1. pair of bare Cu(111) and, as its reference, amorphous SiO<sub>2</sub> with 4.1 OH/nm², initial uptake of trimethylaluminium after the inhibitor (dimethylamino)trimethylsilane (100 Pa; a full layer wherever it stays), precursor at 10 Pa: transition-state theory on optB88-vdW//r²SCAN+rVV10 (no better than guessing on published processes) (remark: r2SCAN+rVV10 missed its lab check on sticking probabilities; first steps on ideal surfaces, not a film's selectivity; one patch of a glass that a learned potential made; the limits are for a further step that takes 1 s or no time; the slab has a lower form; this approach missed its lab check on selectivity; uptake on Cu(111) may be too high; uptake on SiO2 is rough) lower limit of log10 of the uptake rate on Cu(111) over that on SiO2 (150 °C) 5.3, lower limit of log10 of the uptake rate on Cu(111) over that on SiO2 (250 °C) 4.9, upper limit of log10 of the uptake rate on Cu(111) over that on SiO2 (150 °C) 14.0, upper limit of log10 of the uptake rate on Cu(111) over that on SiO2 (250 °C) 12.7